DFT results

We ran rev-vdW-DF2 on the reaction Ti(CH3)(Cp)* → Ti(Cp)* + CH3* on Si/Ti-terminated Ti5Si3(0001) (remark: the program warned about an electronic state) and found that its Ti-C separation at the saddle point for the dissociating bond is 2.62 Å, its abs(ν$_{imag}$) at the TS, rigid slab is 97 cm^-1, its Q$_{ads}$^TS (Bader, net) is 0.08 e and its ΔE$_{ZPE}$‡ for the forward reaction is 0.07 eV. We ran rev-vdW-DF2 on the reaction Ti(CH3)2Cp2* → Ti(CH3)2(Cp)* + (Cp)* on Si-terminated C54-TiSi2(111) precovered with 13.2 H per nm² (surface cell area 1.82 nm²) (remark: the layer has a lower arrangement that the search missed; the surface itself rearranges; counts from the reactant's rearranged layer; the top may be too high, as its layer is in a higher form than the reactant's; the search may have missed a lower arrangement of the layer; may include a further rebuilding of the surface; a lower path may have been missed) and found that its Ti-C separation at the saddle point for the dissociating bond is 3.19 Å, its abs(ν$_{imag}$) at the TS, rigid slab is 38 cm^-1, its Q$_{ads}$^TS (Bader, net) is -0.09 e and its ΔE$_{ZPE}$‡ for the forward reaction is -0.08 eV.